With r²SCAN+U, we obtain for CoBaO₂ in P3₁21, #152 a B/G of 2.87, a speed of sound (longitudinal) of 4.86 km s⁻¹, a shear wave velocity of 2.37 km s⁻¹, a Debye velocity of 2.66 km s⁻¹, a Debye characteristic temperature of 309 K and a minimal lattice thermal conductivity (k_min) of 0.81 W/(m K).
With r²SCAN+rVV10, we obtain for C₂₄H₂₆Co in P-1, #2 a B/G of 2.00, a speed of sound (longitudinal) of 3.48 km s⁻¹, a shear wave velocity of 1.91 km s⁻¹, a Debye velocity of 2.13 km s⁻¹, a Debye characteristic temperature of 305 K and a minimal lattice thermal conductivity (k_min) of 0.94 W/(m K).
With r2SCAN meta-GGA, we obtain for CuY₂Ge in Amm2, #38 (remark: metallic, and in good metals electrons carry most of the heat) a B/G of 1.56, a speed of sound (longitudinal) of 5.00 km s⁻¹, a shear wave velocity of 2.94 km s⁻¹, a Debye velocity of 3.26 km s⁻¹, a Debye characteristic temperature of 343 K and a minimal lattice thermal conductivity (k_min) of 0.76 W/(m K).
Calculations on TaMnBa₂O₆ in I4/mmm, #139 with r²SCAN+U yield a B/G of 1.66, a speed of sound (longitudinal) of 5.96 km s⁻¹, a shear wave velocity of 3.45 km s⁻¹, a Debye velocity of 3.83 km s⁻¹, a Debye characteristic temperature of 479 K and a minimal lattice thermal conductivity (k_min) of 1.3 W/(m K).
Calculations on Pt₂WSi₃ in Pmc2₁, #26 with r2SCAN meta-GGA (remark: metallic, and in good metals electrons carry most of the heat) yield a B/G of 2.04, a speed of sound (longitudinal) of 5.37 km s⁻¹, a shear wave velocity of 2.93 km s⁻¹, a Debye velocity of 3.26 km s⁻¹, a Debye characteristic temperature of 396 K and a minimal lattice thermal conductivity (k_min) of 1.0 W/(m K).
With r2SCAN meta-GGA, we obtain for In₂Au₄Y₃ in Amm2, #38 (remark: metallic, and in good metals electrons carry most of the heat) a B/G of 2.56, a speed of sound (longitudinal) of 3.69 km s⁻¹, a shear wave velocity of 1.87 km s⁻¹, a Debye velocity of 2.10 km s⁻¹, a Debye characteristic temperature of 222 K and a minimal lattice thermal conductivity (k_min) of 0.52 W/(m K).
Calculations on MgCa₂BaSi₂O₈ in P-3m1, #164 with r2SCAN meta-GGA yield a B/G of 1.80, a speed of sound (longitudinal) of 7.03 km s⁻¹, a shear wave velocity of 3.97 km s⁻¹, a Debye velocity of 4.42 km s⁻¹, a Debye characteristic temperature of 569 K and a minimal lattice thermal conductivity (k_min) of 1.6 W/(m K).
Calculations on La3BiO7 in Cmcm with r2SCAN meta-GGA yield a B/G of 2.10, a speed of sound (longitudinal) of 5.64 km s⁻¹, a shear wave velocity of 3.05 km s⁻¹, a Debye velocity of 3.40 km s⁻¹, a Debye characteristic temperature of 402 K and a minimal lattice thermal conductivity (k_min) of 1.0 W/(m K).
With r2SCAN meta-GGA, we obtain for Pd₄Y in I4/m, #87 (remark: metallic, and in good metals electrons carry most of the heat) a B/G of 3.49, a speed of sound (longitudinal) of 4.37 km s⁻¹, a shear wave velocity of 1.99 km s⁻¹, a Debye velocity of 2.24 km s⁻¹, a Debye characteristic temperature of 260 K and a minimal lattice thermal conductivity (k_min) of 0.70 W/(m K).
Calculations on Ga2O3 in Pbcn with r2SCAN meta-GGA yield a B/G of 2.18, a speed of sound (longitudinal) of 7.56 km s⁻¹, a shear wave velocity of 4.04 km s⁻¹, a Debye velocity of 4.51 km s⁻¹, a Debye characteristic temperature of 637 K and a minimal lattice thermal conductivity (k_min) of 2.0 W/(m K). Experimentally, Ga2O3 (C2/m) has a Debye temperature of 738 K.
Calculations on Rh₄ScY in F-43m, #216 with r2SCAN meta-GGA (remark: metallic, and in good metals electrons carry most of the heat) yield a B/G of 2.52, a speed of sound (longitudinal) of 5.50 km s⁻¹, a shear wave velocity of 2.80 km s⁻¹, a Debye velocity of 3.14 km s⁻¹, a Debye characteristic temperature of 365 K and a minimal lattice thermal conductivity (k_min) of 0.94 W/(m K).
Calculations on Mg3CdO4 in Pmmm with r2SCAN meta-GGA yield a B/G of 1.63, a speed of sound (longitudinal) of 7.64 km s⁻¹, a shear wave velocity of 4.44 km s⁻¹, a Debye velocity of 4.92 km s⁻¹, a Debye characteristic temperature of 672 K and a minimal lattice thermal conductivity (k_min) of 1.9 W/(m K).